Task: estimate the HSE06 result for the B-Mg pair (B$_{N}$–Mg$_{B}$) in hexagonal boron nitride (at the measured lattice, charge +2, spin 1/2, about Cs symmetry, nucleus: B with 3 N at 1.43 to 1.54 Å, 2.45 Å from the atom with the most spin) (remark: in a test radical the isotropic part was over 25% off the all-electron value).
Answer: isotropic ¹¹B hyperfine coupling constant 8.27 MHz and b(¹¹B) (A∥ = a + 2b) -1.19 MHz